First-principles data

When Cu₂MnTi₃(PO₄)₆ (space group P1) is calculated with r2SCAN+U, the calculated width of the forbidden gap in the insulating spin sub-band is 0.70 eV.